DFT results

## monoclinic Sc2In2AlGaN6 [Pm], +0.5% isotropic strain within the (010) plane
PBE results
longest distance from Sc to its first shell of neighbours: 2.374 Å
strain normal to the (010) plane: -0.257 %

## orthorhombic YScIn2N4 [Pmm2], uniaxial [100] strain of -0.8%
PBE results
longest distance from Sc to its first shell of neighbours: 2.380 Å
mean transverse strain: 0.185 %

## orthorhombic Sc2GaAlN4 [Imm2], uniaxial [010] strain of +0.5%
PBEsol results
longest distance from Sc to its first shell of neighbours: 2.280 Å
mean transverse strain: -0.127 %

## monoclinic InSc2BN4 [Cm], +1.5% isotropic strain within the (010) plane
PBEsol results
longest distance from Sc to its first shell of neighbours: 2.354 Å
strain normal to the (010) plane: -1.689 %

## monoclinic ScIn2AlO6 [Cm], -1% isotropic strain within the (010) plane
LDA results
longest distance from Sc to its first shell of neighbours: 2.172 Å
strain normal to the (010) plane: 0.737 %

## orthorhombic ScZr3Si4 [Imm2], +1% isotropic strain within the (001) plane
PBE results
longest distance from Sc to its first shell of neighbours: 2.946 Å
strain normal to the (001) plane: -0.431 %

## monoclinic La2ScLuO6 [Pm], uniaxial [001] strain of -1%
PBE results
longest distance from Sc to its first shell of neighbours: 2.050 Å
mean transverse strain: 0.320 %

## monoclinic ScAl2N3 [Cm], uniaxial [100] strain of -1.2%
PBE results
longest distance from Sc to its first shell of neighbours: 2.138 Å
mean transverse strain: 0.336 %

## monoclinic Sc3InN4 [C2/m], at 1.5 GPa
PBE results
longest distance from Sc to its first shell of neighbours: 2.290 Å
change in volume: -0.781 %

## orthorhombic ScZrGa2 [Pmmm]
PBEsol results
longest distance from Sc to its first shell of neighbours: 3.044 Å

## orthorhombic ScPb2NbO6 [Amm2]
PBE results
longest distance from Sc to its first shell of neighbours: 2.200 Å

## Sc2Ti2O7 [C2/m], +1.5% uniaxial strain along [100]
PBEsol results
longest distance from Sc to its first shell of neighbours: 2.175 Å
mean transverse strain: -0.624 %